Computed values

Task: estimate the DFT-LDA result for nickel phosphorus trisulfide (NiPS$_3$) (C2/m) ((001) in-plane biaxial strain of -1%) (remark: doubtful: the gap is so narrow that the bands may be crossed or inverted).
Answer: calculated VBM–CBM gap 0.07 eV
In experiments on unstrained NiPS3 (monoclinic, C2/m), the band gap is 1.6 eV (approximate).

Task: estimate the MACE-MPA-0 (machine-learned potential) result for the tin silicide SnSi$_3$ (R3m).
Answer: formation energy per atom 0.12 eV atom⁻¹

Task: estimate the DFT (PBEsol) result for the strontium titanium tin oxide Sr$_2$TiSnO$_6$ (P4/mmm) (remark: doubtful).
Answer: hole effective mass m$_h$* harmonically averaged over directions 1.099 m_0

Q: What does DFT (r2SCAN) give for the strontium ruthenium arsenide SrRu$_2$As$_2$ (I4/mmm)?
A: The mean density of states in a window of roughly ±0.2 eV centred on E$_F$ is 0.334 states/eV per atom.

Q: What does PBE+D3(BJ) give for Sn$_4$NbS$_2$Se$_8$ (P$\bar{3}$m1) (pressure: 6 GPa)?
A: The V/N is 21.4 Å³ per atom.

Task: estimate the MACE-MPA-0+D3(BJ) (machine-learned potential) result for Ba$_2$LaSbO$_6$ (Fm$\bar{3}$m).
Answer: formation energy per atom -2.87 eV atom⁻¹

Q: What does rev-vdW-DF2 give for GeSn$_2$S$_2$Se$_4$ (P3m1) (remark: doubtful: the gap is so narrow that the bands may be crossed or inverted)?
A: The calculated minimum direct band gap is 0.372 eV.

Q: What does DFT (PBE) give for intermetallic MnCoPd$_2$ (Pmmm) ((100) in-plane biaxial strain of -1.2%)?
A: The mean density of states in a window of roughly ±0.2 eV centred on E$_F$ is 0.845 states/eV per atom, the Fermi velocity averaged over the Fermi surface is 2.976 10⁵ m/s, the spin polarization P close to the Fermi level is -63.91 %, the largest on-site spin moment is 3.705 μB, the E(ε) − E(0) is 3.893 meV/atom and the average of the two in-plane principal stresses (tension taken as positive) is -3.730 GPa.

Q: What does DFT (PBEsol) give for monoclinic sodium carbonate ((010) in-plane biaxial strain of -1%)?
A: The calculated minimum direct band gap is 4.103 eV.

Q: What does PBE+D3(BJ) give for TaMoSe$_2$Te$_2$ (P3m1)?
A: The mean density of states in a window of roughly ±0.2 eV centred on E$_F$ is 0.541 states/eV per atom.

Q: What does SevenNet-l3i5 (machine-learned potential) give for Ga$_4$AlNAs$_4$ (I$\bar{4}$m2)?
A: The bulk elastic modulus is 66 GPa.

Q: What does HSE06@PBE give for the magnesium mercury beryllium sulfide MgHg$_2$BeS$_4$ (P3m1)?
A: The calculated minimum direct band gap is 1.190 eV.